DFT results

the reaction AlH(CH3O)* → AlH* + CH3O* on Al-terminated D023-ZrAl3(110) / optB88-vdW//rev-vdW-DF2 (remark: the same calculation in rev-vdW-DF2 missed its lab check) / forward activation barrier from the adsorbed reactant: 0.62 eV
a-HfO2/a-SiO2 stack, O vacancy with added 2 F (charge 0; 0.5 Å into the amorphous HfO2 from the interface; nearest its centre are Hf at 1.3 Å, O at 1.4 Å and F at 1.8 Å) in a stack / PBEsol on HSE06 geometries (remark: atoms' shifts narrowly missed their lab check; one small model of the interface; includes a wider rearrangement of the stack) / initial-state contribution to the defect-induced O 1s binding-energy shift ΔEB of an individual atom 2.8 Å from the defect center (algebraically higher of 2 distinct shifts at that distance): 0.18 eV / initial-state O 1s XPS shift produced by the defect at a single atomic site 2.9 Å from its center: 0.20 eV / initial-state Hf 4f XPS shift produced by the defect at a single atomic site 3.3 Å from its center: 0.21 eV / initial-state O 1s XPS shift produced by the defect at a single atomic site 3.4 Å from its center: 0.02 eV / initial-state O 1s XPS shift produced by the defect at a single atomic site 4.0 Å from its center: 0.41 eV / initial-state O 1s XPS shift produced by the defect at a single atomic site 4.2 Å from its center: -0.37 eV
gas-phase abstraction step [Ir(EtCp)(CO)2] + NH2 → [Ir(cyclo[C(CH2CH2)CHCHCHCH])(CO)2] + NH3 / transition-state theory with Eckart tunneling on ωB97M-V//ωB97X-D3(BJ) (remark: not checked against measurements) / log₁₀ of the second-order rate constant (cm³ molecule⁻¹ s⁻¹) in the infinite-pressure limit at 100 °C: -17.4 / log₁₀ of the second-order rate constant (cm³ molecule⁻¹ s⁻¹) in the infinite-pressure limit at 200 °C: -16.8 / log₁₀ of the second-order rate constant (cm³ molecule⁻¹ s⁻¹) in the infinite-pressure limit at 300 °C: -16.3 / log₁₀ of the second-order rate constant (cm³ molecule⁻¹ s⁻¹) in the infinite-pressure limit at 400 °C: -15.9
amorphous indium zinc oxide with an atomic In:Zn ratio of 5:1, O atom (bonded to 3 In and 1 Zn; 3.15 Å from the defect) at interstitial H (charge -1; as H on metal; nearest metals In at 1.9 Å, In at 2.0 Å, Zn at 2.7 Å, In at 3.2 Å and In at 3.4 Å) / HSE06 on r²SCAN geometries (remark: such values missed their lab check; a learned potential made the glass; usually not the lowest form at this charge; the sign means little, as η is near 1) / nuclear quadrupole coupling constant C_Q of ¹⁷O: 1.81 MHz
zinc-blende-type AlN alloyed with Ga and Gd at cation fractions of 16.7% and 16.7%, respectively, fully relaxed, single Al32Ga8Gd8N48 SQS / DFT-LDA (remark: not checked against measurements; sensitive to the k-mesh or electronic state) / ΔE relative to wurtzite: 42.0 meV per formula unit
amorphous InGaZnO4 with 6.9 OH/nm², band of the torsion of OH bonded to Ga (one mode per cell) at the reacting site before the step O-H* + MoO2Cl2 → O-MoO2Cl* + HCl, 1.2 nm² supercell / GGA-PBEsol (remark: not checked against measurements; one small patch, and a learned potential made the glass; rough, from few k-points) / IR intensity per cell summed over both in-plane directions: 130 km/mol
third transition state along the aqueous fluorine anion (F⁻) etching pathway of SiGe, modeled as Si-Ge bond cleavage in the SiF3-Ge(SiH3)3 cluster, 3 further explicit waters, etchant at 1 mol/L, associative path; at this point: Si-Ge breaks / B3LYP-D4/C-PCM / Si–Ge distance to the leaving group: 3.724 Å / magnitude of the imaginary frequency ν‡: 37 1/cm
polar o-HfO2 with 12.5% of the cations replaced by La, placed by filling adjacent cation planes normal to its b axis in turn, and 3.12% of the O sites vacant for compensation, σ = 0, Hf28La4O62 supercell / r²SCAN+rVV10 / mean Born charge of lanthanum: 4.25 e / mean Born charge of hafnium: 5.15 e / mean Born charge of oxygen: -2.60 e
gaseous Ag(dmae), name: (2-dimethylaminoethoxo)silver / ωB97M-V//ωB97X-D3(BJ) (remark: not checked against measurements; the ion is at best metastable) / adiabatic IP: 7.15 eV
SiH2I2* → SiHI2* + H* step on Si-terminated t-MoSi2(112) at a (CH3)3CN precoverage of 2.4 nm⁻², 1.65 nm² surface supercell / harmonic transition-state theory on optB88-vdW//rev-vdW-DF2 (remark: the same calculation in rev-vdW-DF2 missed its lab check on clean surfaces' barriers; the barrier may be too low, as DFT didn't follow the whole path) / log10 k_fwd (s⁻¹) at 200 °C: 8.2 / log10 k_fwd (s⁻¹) at 300 °C: 9.1 / log10 k_fwd (s⁻¹) at 400 °C: 9.7 / log10 kb (s⁻¹ per site, unit coverages) at 300 °C: 0.6 / log10(sr) at 300 °C, with sr the reactive sticking coefficient without blocking by the layer: -3.1
clean MgO(100) surface, ordered monolayer of the sulfonic acid C12H26O3S (R-SO3H → RSO3* + H*, R = dodecyl, H* on a surface anion), Γ = 3.79 molecules nm⁻², 1/cell / rev-vdW-DF2 (remark: not checked against measurements) / grafting energy per molecule from the vapour onto the ungrafted surface (favourable when negative): -2.63 eV / areal reaction energy ΔE/A (uncoated surface and gas as reference, ΔE < 0 favorable): -10.0 eV/nm²
ZB Zn0.67Mg0.33O containing 16.7% strontium (cation basis), fully relaxed, single Zn24Mg16Sr8O48 SQS / GGA-PBEsol (remark: the same calculation in HSE06 missed its lab check) / calculated Eg (counting any defect levels): 1.65 eV
ordered Ga0.125Al0.875N (Cm, monoclinic), vanadium substitutional on Ga, atomically ordered alloy / DD-RSH-CAM / closest vanadium–nitrogen distance, charge state +2: 1.80 Å / off-center displacement of V (charge state +2): 0.01 Å / closest vanadium–nitrogen distance, charge state +1: 1.86 Å / off-center displacement of V (charge state +1): 0.05 Å / closest vanadium–nitrogen distance, charge state 0: 1.96 Å / off-center displacement of V (charge state 0): 0.05 Å
amorphous indium zinc oxide with an atomic In:Zn ratio of 2:1, O atom (bonded to 2 In and 2 Zn; 3.97 Å from the defect) at interstitial H (charge +1; as a hydroxyl; nearest metals Zn at 2.4 Å, In at 2.5 Å, In at 2.6 Å, In at 2.7 Å and Zn at 2.8 Å) / LAK on r²SCAN geometries (remark: such values missed their lab check; a learned potential made the glass) / nuclear quadrupole coupling constant C_Q of ¹⁷O: 2.28 MHz
zinc-blende CdTe (F-43m), Bi on Cd's site, charge +1, atom: Cd with 4 Te at 2.82 to 2.88 Å, 4.7 Å from the defect / HSE06 ΔSCF on r²SCAN geometries (remark: such values missed their lab check, which had only other elements) / Cd 3d binding energy shift with respect to the pristine bulk: 0.29 eV
m-ZrO2 (-111) slab in vacuum (P21/c, 6 cation layers), with 2 H2O taken up on each face, doped with 1 Si for Zr per 44 Å² cell, dopants in the outermost cation layer / r²SCAN on r²SCAN+rVV10 geometries (remark: not checked against measurements; includes a lasting rearrangement of the host) / Si dopant formation energy with α-cristobalite as the source and m-ZrO2 as the sink: 0.837 eV per Si
amorphous indium gallium oxide with an atomic In:Ga ratio of 1:2, Ga atom (bonded to 5 O; 2.83 Å from the defect) at an O vacancy (charge 0; the missing O was bonded to 1 In and 2 Ga; nearest metals Ga at 1.2 Å, In at 2.2 Å, Ga at 2.6 Å, Ga at 2.8 Å and Ga at 3.5 Å) / r2SCAN meta-GGA (remark: not checked against measurements; a learned potential made the glass; with the core hole its sign may differ) / initial-state Ga 1s core-level binding energy shift relative to the Ga average in the defect-free film: -0.37 eV / Ga 1s binding energy shift without final-state effects, relative to the same atom in the absence of the defect: -0.05 eV
Si(100)-(2×1), with one NH2 and one H on each dimer, and every NH2 on the same side of the row, surface Si atom (bonded to H and 2 Si, and to F of the adsorbate; 1.6 Å below the adsorbate-free surface's top heavy atom) beside reacted XeF2 (split into Xe (with no bond to the surface) and 2 × F (on Si)), coverage 0.85 per nm² / r²SCAN+rVV10 (remark: other products may be lower) / d(Si–H): 1.50 Å / bond distance R(Si–Si): 2.35 Å / length of the Si-F bond to the adsorbed species: 1.61 Å
a shorted capacitor of wurtzite Al0.67Sc0.33N (0001) on Mo(110) and under Al(111), 8 cation planes thick, ordered alloy with zigzag chains of the rarer cation, bcc Mo and fcc Al strained to fit the film, abrupt single-domain model / LDA on r²SCAN+rVV10 geometries (remark: not checked against measurements; an electrode reconstructed) / average electron barrier of the two contacts, poled up minus poled down: -0.18 eV / energy difference between polarization states (up minus down): 0.10 J m⁻²
amorphous indium zinc oxide with an atomic In:Zn ratio of 1:5, Zn atom (bonded to 4 O at 1.91 to 2.04 Å) (the higher in coupling of 2 such), non-defective cell, melt-quench realization 3 / r2SCAN meta-GGA (remark: such values missed their lab check; a learned potential made the glass) / C_Q(⁶⁷Zn): 23.5 MHz / quadrupole asymmetry parameter η: 0.49
saddle point for the gas-phase MoF5 + BCl3 → MoClF4 + BCl2F ligand-exchange reaction, on the doublet potential energy surface / ωB97X-D3(BJ) / distance between the B and F atoms of the bond being made: 2.18 Å / Mayer bond order of the incipient B···F bond: 0.18
h-BN (P63/mmc, hexagonal), defect pair of a N-on-B antisite and an interstitial H atom, at the measured lattice, charge -2, spin 1/2, about C1 symmetry, nucleus: B with 4 N at 1.48 to 1.51 Å, 1.5 Å from the atom with the most spin / DD-PBE0 on HSE06 geometries / isotropic ¹¹B hyperfine coupling constant: -12.9 MHz / ¹¹B anisotropic hyperfine constant b (A∥ = a + 2b): 2.29 MHz / boron-11 quadrupole coupling constant (QCC): -1.07 MHz / net spin within the atom's Voronoi cell: -0.001 electrons
polar orthorhombic (Pca21) Hf0.5Zr0.5O2 with La on 12.5% of the cation sites, Ti on 6.25% of the cation sites and compensating vacancies on 3.12% of the O sites, stress-free, one quasi-random Hf13Zr13La4Ti2O62 cell / r2SCAN meta-GGA (remark: not checked against measurements) / isotropic aggregate bulk modulus, (KV + KR)/2: 180 GPa / VRH shear modulus: 78 GPa
aqueous conversion of [Ge(C2H5NO2)(OH)(H2O)]⁺ (trigonal pyramidal, singlet, ligand bound by 1 carboxyl O, protonated at amine N) to [Ge(C2H4NO2)(H2O)]⁺ (trigonal pyramidal, singlet, ligand bound by 1 amine N and 1 carboxyl O), balanced by liquid water; ligand, in any protonation state: glycinate / r²SCAN-D4/SMD//B3LYP-D4 with no outer waters (remark: not checked against measurements) / Gibbs energy change under standard-state conditions at 25 °C: 13.3 kJ mol⁻¹
rhombohedral LaAlO3, Cr substitutional on Al, M_tot = 2 μ_B at q = +1, M_tot = 3 μ_B at q = 0 / HSE06 hybrid DFT / ε(+1/0) − Ev: 1.42 eV / Ec − ε(+1/0): 4.04 eV
amorphous Ga-Zn oxide (Ga:Zn = 1:1), O atom (neighbours Zn at 1.86 Å (which has 3 O), Ga at 1.87 Å (4 O), Zn at 1.92 Å (4 O)), defect-free, quenched sample 5, 1 eV broadening, energy scale calibrated to ZnO's measured peak / r²SCAN with a full core hole (remark: such values missed their lab check; a learned potential made the glass) / X-ray absorption onset E_onset at the O K edge (0.25 Mb criterion): 531.99 eV / O K-edge absorption centroid position in the 528–548 eV window: 538.99 eV / location of the 1st of 4 maxima in the O K-edge absorption cross-section: 533.8 eV / energy of the 2nd of 4 maxima in the oxygen K-edge X-ray absorption spectrum: 538.2 eV / oxygen K-edge NEXAFS peak position (3rd peak out of 4): 541.5 eV / 4th peak energy in O K-XANES (of 4 peaks): 545.6 eV
hydroxylated m-HfO2 ((-111)) with surface densities of 2.3 terminal OH, 2.3 bridging OH and 2.3 H2O per nm², reaction O-H* + InMe3 → O-InMe2* + CH4 (first ligand exchange), surface cell area 1.31 nm² / r²SCAN+rVV10 (remark: this method missed its lab check on barriers; other bonds change too) / energy barrier measured from the adsorbed state: 0.58 eV / energetic span of the reaction path, desorption included (largest rise from any state to a later one): 0.58 eV
dissociation of adsorbed SiH3CH3 into adsorbed SiH2CH3 and H on the F-covered, Si-terminated Mo3Si(110) surface (17.7 F nm⁻²), 1.35 nm² surface supercell / RPBE//rev-vdW-DF2 (remark: not checked against measurements; the surface itself rearranges; the layer rearranges into a higher form than its reference, and a lower one may exist; an adsorbed state may be short-lived) / ΔE_rxn (species adsorbed separately): 1.91 eV
Ta(CH3O)2(NH2) adsorbate on an ε-TaN(10-11) slab with N termination / RPBE//rev-vdW-DF2 (remark: the same calculation in rev-vdW-DF2 missed its lab check) / E_f [Ta(s)/CH4(g)/H2O(g)/NH3(g)/H2(g) references]: -0.77 eV
4H-SiC, defect pair of a B substitutional on C and a S substitutional on C, 4H polytype, charge +1, Cs symmetry, atom: the defect's B, with 4 Si as neighbours / HSE06 at r²SCAN's lattice / Einstein frequency along the stiffest axis (all other atoms fixed): 865 1/cm
SiH2(NHtBu)2 adsorbed on bare β-Si3N4(0001), intact molecule, surface coverage 0.67 nm^-2 / r²SCAN+rVV10 (remark: partly dissociated, with a bond stretched by over 18%; the surface is metastable, as it has a lower form; at best metastable, as a reacted form is lower in r2SCAN+rVV10) / surface deformation energy: 1.58 eV / adsorbate deformation energy: 5.02 eV / adsorbate-surface interaction energy E_int at the adsorbed geometry: -12.25 eV / E_ads,nl (nonlocal dispersion part of the adsorption energy): -0.80 eV
cubic GaP, defect pair of a Cd substitutional on Ga and an interstitial H atom, charge -1, spin 1/2, about C3v symmetry, nucleus: Ga with 4 P at 2.36 to 2.37 Å, 2.97 Å from the atom with the most spin, mean of 3 alike / PBEsol on HSE06 geometries (remark: this charge is never the stable one) / net spin within the atom's Voronoi cell: 0.007 electrons